Calculated properties

Ruddlesden-Popper Ca4Zr3O10 ((001) film at +2% biaxial strain, space group Pc, the ideal Ruddlesden-Popper cell's axes a ≤ b, single domain at 0 K and fixed strain) was studied in r²SCAN+rVV10 with PBEsol's Born charges and ε∞ (remark: not checked against measurements; the Ruddlesden-Popper cell can't hold tilts that may lower it; r2SCAN+rVV10 missed a lab check of how strain shifts anatase's soft mode), where its polarization induced by 1 MV/cm (normal to the film, in the softer sense) equals 1.90 μC/cm² and its energy density stored at 1 MV/cm (normal to the film, in the softer sense) equals 0.96 J/cm³.